Crystal	Space group	Theory	Formation energy per atom [eV per atom]
Sr₂F₂ClBr	P4mm, tetragonal	r²SCAN	-3.53
AgAlP₂Se₅S	P1, triclinic	r2SCAN+D3(BJ)	-0.42